1. amorphous HfO2 with 6.7 OH per nm², reaction O-H* + HfCp(NMe2)3 → O-Hf(C5H5)(NMe2)2* + HNMe2 (HfCp(NMe2)3 = (cyclopentadienyl)tris(dimethylamido)hafnium) at a full inhibitor layer of butyltrihydroxysilane (bound by Si(nBu)(OH)3 + OH* → SiC4H11O3* + H2O; 4.2 per nm²), less one molecule per cell,, 1.19 nm² cell, gas at 10 Pa: transition-state theory on optB88-vdW//r2SCAN+rVV10 (remark: not checked against measurements; a lower path may exist; from a constrained structure, not a true saddle; one patch of a glass that a learned potential made; the reference layer relaxed to a lower form; with estimated vibrations) log10 of the first-order rate constant for reaction of the adsorbed species, in s⁻¹, at 250 °C -34.7
2. bare molybdenum(110), reaction Mo(PhEt)2 → Mo(PhEt)* + PhEt* (Mo(PhEt)2 = bis(ethylbenzene)molybdenum) at a full inhibitor layer of 3-hexyne (bound by hexyne → C6H9* + ½ H2; 3.3 per nm²), 1.54 nm² cell, gas at 10 Pa: transition-state theory on rev-vdW-DF2//r2SCAN+rVV10 (remark: not checked against measurements; a surface atom is drawn up, over an unknown barrier; from a constrained structure, not a true saddle; its electronic state is in doubt; the inhibitors move aside, over an unknown barrier; with estimated vibrations) log10 of the first-order rate constant for reaction of the adsorbed species, in s⁻¹, at 250 °C -69.6
3. bare W(110), reaction [S]* + Si2Cl6 → Cl* + [S]Si(SiCl3)Cl2* at a full inhibitor layer of butanethiol (bound by BuSH → C4H9* + S* + ½ H2; 2.7 per nm²), 1.48 nm² cell, gas at 10 Pa: transition-state theory on rev-vdW-DF2//r2SCAN+rVV10 (remark: not checked against measurements; an unconfirmed saddle; with estimated vibrations) log10 of the first-order rate constant for reaction of the adsorbed species, in s⁻¹, at 400 °C 5.4
4. a-SiO2 with a surface OH coverage of 4.1 per nm², reaction O-[C4H12NSi]* + HfCl4 → O-HfCl3* + [C4H12NSi]Cl at a full inhibitor layer of bis(dimethylamino)dimethylsilane (bound by SiMe2(NMe2)2 + H* → SiC4H12N* + C2H7N; 2.1 per nm²), 1.45 nm² cell, gas at 10 Pa: transition-state theory on optB88-vdW//r2SCAN+rVV10 (remark: not checked against measurements; from a constrained structure, not a true saddle; one patch of a glass that a learned potential made; the slab has a lower form; with estimated vibrations) log10 of the first-order rate constant for reaction of the adsorbed species, in s⁻¹, at 250 °C 0.8
5. a-Al2O3 with a surface OH coverage of 7.2 per nm², reaction [C4H7O2]* + MoO2Cl2 → Cl* + [C4H7O2]MoO2Cl* at a full inhibitor layer of butanoic acid (bound by nPrCOOH + OH* → C4H7O2* + H2O; 4.5 per nm²), 1.11 nm² cell, gas at 10 Pa: transition-state theory on HSE06-D3(BJ)//r2SCAN+rVV10 (remark: not checked against measurements; an unconfirmed saddle; one patch of a glass that a learned potential made; the slab has a lower form; with estimated vibrations) log10 of the first-order rate constant for reaction of the adsorbed species, in s⁻¹, at 400 °C 2.6
6. amorphous Si3N4, surface groups: 4.3 NH2/nm² + 4.3 NH/nm², reaction N-H* + MoO2Br2 → N-MoOBr2(OH)*, 1.16 nm² cell, gas at 10 Pa: transition-state theory on optB88-vdW//r2SCAN+rVV10 (remark: r2SCAN+rVV10 missed its lab check on sticking probabilities; a lower path may exist; its edge-sharing tetrahedra may be unusually reactive; one patch of a glass that a learned potential made; the slab has a lower form; with estimated vibrations) log10 of the first-order rate constant for reaction of the adsorbed species, in s⁻¹, at 250 °C 4.6